crystal  case  theory  remark  result
SiO2/Si(001) interface  Si atom (bonded to 1 O at 1.69 Å and 3 Si at 2.35 to 2.36 Å; 1.8 Å from the defect's centre; 0.7 Å into the Si from the interface) at a regular Si-Si bond with added H (charge -1; 0.3 Å into the amorphous SiO2 from the interface) in a stack  PBEsol ΔSCF on HSE06 geometries  atoms' shifts narrowly missed their lab check; one small model of the interface; the passivant doesn't stay bonded at the defect; the frozen core made Si's shifts 12% too large in test molecules  Si 2p core-level shift relative to the mean binding energy inside defect-free Si 0.55 eV; initial-state component of the Si 2p binding-energy shift, referenced to the average peak position inside the pristine silicon 0.13 eV; Si 2p BE shift due to core-hole screening, relative to the mean line inside the Si in the absence of the defect 0.42 eV
heterostructure of SiO2 on 4H-SiC with (11-20) substrate orientation  Si atom (bonded to 3 C at 1.86 to 1.97 Å; 1.8 Å from the defect's centre; 7.1 Å into the 4H-SiC from the interface) at a C vacancy (charge 0; 6.9 Å into the 4H-SiC from the interface) in a stack  PBEsol ΔSCF on HSE06 geometries  atoms' shifts narrowly missed their lab check; one small model of the interface; the frozen core made Si's shifts 12% too large in test molecules  XPS binding-energy shift of Si 2p from the same atom's defect-free value -0.34 eV; Si 2p chemical shift due to initial-state effects, relative to the same atom in the defect-free system 0.18 eV; final-state contribution to the Si 2p core-level shift relative to the same atom without the defect -0.52 eV